DFT results

Within DD-PBE0 on HSE06 geometries, an In-for-Hf substitution adjacent to a Ta-for-Hf substitution (In$_{Hf}$–Ta$_{Hf}$) in monoclinic hafnium dioxide (space group P2$_{1}$/c, No. 14) (charge +1, spin 1/2, about C1 symmetry, nucleus: Hf with 7 O at 2.04 to 2.23 Å, 2.23 Å from the atom with the most spin) is found to have a site spin magnetisation (Voronoi-cell integration) of -0.012 electrons.
Within DFT-PBEsol, the band of the Si-N stretch of NH2 bonded to Hf and Si (2 modes per cell) at the reacting site after the step N-H* + HfCl4 → N-HfCl3* + HCl on NH$_{2}$-terminated α-cristobalite SiO$_{2}$(101) (4.9 NH$_{2}$/nm²) (1.6 nm² cell) (remark: not checked against measurements; one of several forms of this termination; the product may have lower forms; rough, from few k-points) is found to have an I$_{IR}$ per cell (in-plane, x + y) of 230 km/mol.
Within harmonic transition-state theory on r2SCAN+rVV10//rev-vdW-DF2, HI(a) → H(a) + I(a) on the Mo(110) surface predosed with fluorine to a coverage of 10.7 atoms/nm² (1.12 nm² cell) (remark: the same calculation in rev-vdW-DF2 missed its lab check on clean surfaces' barriers; an adsorbed state may be short-lived; the layer has a lower arrangement that the search missed; the layer rearranges into a higher form than its reference, and a lower one may exist; the saddle is mainly another motion than the bond's breaking) is found to have a log10 k$_{fwd}$ (s⁻¹) at 200 °C of 12.4, a log10 k$_{fwd}$ (s⁻¹) at 300 °C of 12.5 and a log10 k$_{fwd}$ (s⁻¹) at 400 °C of 12.5.
the reaction Al(CH3CH(CH2)CH3)2* → Al(CH3CH(CH2)CH3)* + CH3CH(CH2)CH3* on Al/Cu-terminated θ-CuAl2(101) was studied in harmonic transition-state theory on RPBE//rev-vdW-DF2, where its log10 k$_{fwd}$ (s⁻¹) at 200 °C equals 6.5, its log10 k$_{fwd}$ (s⁻¹) at 300 °C equals 7.5, its log10 k$_{fwd}$ (s⁻¹) at 400 °C equals 8.3 and its log10(k$_{rev}$/s⁻¹) at 300 °C, per site at unit coverages equals 5.0.
Within harmonic transition-state theory on optB88-vdW//rev-vdW-DF2, the reaction Ir(MeCp)(cod)* → Ir(cyclo[CCH2CH2CHCHCH2CH2CH])(MeCp)* + H* on Ir(111) precovered with 5.0 O per nm² (1.61 nm² cell, cod: 1,5-cyclooctadiene) (remark: the same calculation in rev-vdW-DF2 missed its lab check on clean surfaces' barriers; an adsorbate's ring lies on the surface, and has nearly left its metal) is found to have a log10(k$_{rev}$/s⁻¹) at 300 °C, per site at unit coverages of -6.0.
the clean GaN(10-10) surface with an adsorbed Nb_2 cluster (lowest form found, unreacted with the surface) was studied in r2SCAN+rVV10 (remark: this method missed its lab check; rests on an intact structure that is metastable against reacting with the surface), where its formation energy per atom relative to the bulk metal equals 2.01 eV and its E$_{b}$ = (E$_{slab}$ + n E$_{atom}$ − E$_{cluster}$/slab)/n equals 4.75 eV.
Within harmonic transition-state theory on optB88-vdW//rev-vdW-DF2, the surface reaction of adsorbed NH$_{3}$ with adsorbed Br, giving adsorbed NH$_{2}$ and HBr, on the Al-terminated (110) face of D0₂₃-type ZrAl$_{3}$ (remark: the same calculation in rev-vdW-DF2 missed its lab check on barriers) is found to have a log₁₀(k$_{1}$/s⁻¹), forward step, per site with θ = 1 for each adsorbed reactant, T = 200 °C of -3.3, a log₁₀(k$_{1}$/s⁻¹), forward step, per site with θ = 1 for each adsorbed reactant, T = 300 °C of -0.6, a log₁₀(k$_{1}$/s⁻¹), forward step, per site with θ = 1 for each adsorbed reactant, T = 400 °C of 1.2 and a log10(k$_{rev}$/s⁻¹) at 300 °C, per site at unit coverages of 7.5.
Interstitial Au (Au$_{i}$) in 2H-aluminium nitride (charge +1, no free-carrier scattering, 1e20 defects/cm³) was studied in HSE06 (partly with r2SCAN force constants) + T-matrix and Boltzmann transport (remark: the same calculation in r2SCAN missed its lab check on dopants that give free carriers; the defect's scattering is probably a little low; rough, as an atom is too loosely held to be harmonic), where its in-plane (⊥ c) lattice thermal conductivity at 300 K equals 85.5 W m⁻¹ K⁻¹ and its phonon thermal conductivity parallel to the c-axis at T = 300 K equals 87.1 W m⁻¹ K⁻¹.